Computed values

Q: What does r2SCAN give for CoNi3Si8 (cobalt nickel silicide) (I4/mmm)?
A: The calculated bandgap energy is 0.0 eV.

Q: What does r2SCAN give for Ti2PtZnLi2O8 (P2_12_12_1)?
A: The atomic volume is 11 Å³/atom.

Q: What does r2SCAN give for a (010)-oriented surface of CoPtP (cobalt platinum phosphide) (Pmn2_1) (nonmagnetic calculation)?
A: The surface energy is 1.5 J m⁻².

Task: estimate the r2SCAN+D4 result for LiC6H4O3N·H2O (P2_1/c).
Answer: shear modulus G 9 GPa and Young's modulus E 23 GPa

Q: What does r2SCAN give for intermetallic Hf14Os20Ga11 (I4/m)?
A: The magnetic moment is 0.0 μ_B/atom.

Task: estimate the r2SCAN+U result for the (101) surface of WBO4 (I41/amd).
Answer: surface energy 1.1 J m⁻²

Q: What does the study of a defect (r2SCAN, against HSE06's band edges) give for a substitutional gallium impurity at the silicon site (Ga_{Si}) in Al2Be3Si3As8 (P-4)?
A: The defect formation energy E_f (E_F at midgap, most favorable chemical potentials) is -0.52 eV.

Q: What does r2SCAN give for a (100)-oriented surface of intermetallic V5W3Re10Al2 (I4/mmm)?
A: The E_vac − E_F is 4.9 eV.